Computed values

interstitial H in amorphous In-Zn oxide (In:Zn = 1:3) (153-atom sample no. 4) was studied in DD-PBE0 + transition-state theory with r²SCAN prefactors (remark: a learned potential made the glass; the activation energy is too high, to judge by measurements), where its log10 of the defect diffusivity in cm²/s, charge +1, 100 °C equals -14.4.

Si-site C complexed with a Li interstitial defect in α-quartz silica (#154) (charge 0, spin 1/2, about C1 symmetry, nucleus: Si with 4 O at 1.61 to 1.64 Å, 2.66 Å from the atom with the most spin) was studied in hybrid DFT (HSE06) (remark: the isotropic part lacks core polarization), where its isotropic HFCC of ²⁹Si equals -12.0 MHz and its axial spin-dipolar term b of the ²⁹Si A-tensor (A∥ = a_iso + 2b) equals -1.88 MHz.

V at the metal/ceramic-type coincidence boundary joining Cu(111) to the Si-terminated (111) face of 3C-SiC (0.72 nm² of interface per solute atom, surface cell ratio 13:9, relative rotation 13.9°, residual SiC strain -1.4% / -1.4%) was studied in DFT (r2SCAN) (remark: this method missed its lab check; an idealized interface, with no sites tried inside the SiC; the conductor would break within itself first), where its solute-induced change in the work of separation per solute atom in the Rice-Wang model, solute on the Cu side after fracture (negative = embrittling) equals 0.89 eV and its ΔW_sep (solute on the Cu fracture surface) equals 0.20 J/m2.

Within r²SCAN on r²SCAN+rVV10 geometries, adsorbed atomic O on bare monoclinic ZrO2(-111) (coverage 0.75 per nm²) is found to have a ΔE_vac relative to the adsorbate-free surface of 0.08 eV.